DFT results

Q: What does HSE06 give for an O vacancy near the interface of HfO2/SiO2 on Si(001) (model 2) (depth 0.8 Å into a-SiO₂ above interface 1, the upper Si(001) face) (remark: one site in one model; one charge is only metastable; this method missed its lab check)?
A: The energy of the +2/0 charge transition level above the valence-band maximum of silicon is -1.40 eV.

Q: What does r2SCAN+rVV10 on rev-vdW-DF2 geometries give for an ordered monolayer of the amine C12H27N (R-NH2 → RNH2*, R = dodecyl) on clean nickel (111) surface (4.81 molecules per square nanometre, with 1 in the computational cell) (remark: not checked against measurements)?
A: The average reaction energy per adsorbate (uncoated surface and gas as reference, negative = favourable) is -1.81 eV and the work function of the surface without the monolayer is 5.02 eV.